Computed values

trigonal AgPt$_2$ in No. 164, (11$\bar{2}$0) slab, slab thickness = 12.4 Å / PBEsol / E$_{vac}$ − E$_F$ 5.00 eV
monoclinic Zn$_5$Au in No. 11, (0 1 0) slab, slab thickness = 16.0 Å / HSE12s / E$_{vac}$ − E$_F$ 4.02 eV
In2Se in P-3m1, (10-10) surface, 10.5 Å film / HSE06 / E$_{vac}$ − E$_F$ 3.68 eV
hexagonal Al$_3$TiZr$_2$ in No. 194, (10$\bar{1}$0) slab, slab thickness = 4.7 Å / r2SCAN / E$_{vac}$ − E$_F$ 3.86 eV
tetragonal CuPt$_2$Hf in No. 139, (1 0 0) slab, slab thickness = 7.9 Å / r²SCAN+SOC / E$_{vac}$ − E$_F$ 4.68 eV
tetragonal NiCoScGe$_2$ in No. 119, (1 0 0) slab, slab thickness = 5.7 Å / HSE06 (remark: doubtful) / E$_{vac}$ − E$_F$ 4.10 eV
ZrNiCuAl in P-6m2, (11-20) surface, 4.1 Å film / optPBE-vdW / E$_{vac}$ − E$_F$ 4.43 eV
WPd3 in Pmmn, (100) surface, 6.8 Å film / r²SCAN+SOC / E$_{vac}$ − E$_F$ 5.03 eV